Calculated properties

Formula	System	Method	Remark	Adsorption energy (negative if bound) [eV]
WCl6/a-SiO2 with 4.1 surface OH groups per nm²	coverage 0.69 × 10¹⁴ cm⁻², molecular state	RPBE-D3//r²SCAN+rVV10	the same calculation in r2SCAN+rVV10 missed its lab check; one small patch, and a learned potential made the glass; the surface is metastable, as it has a lower form	-0.79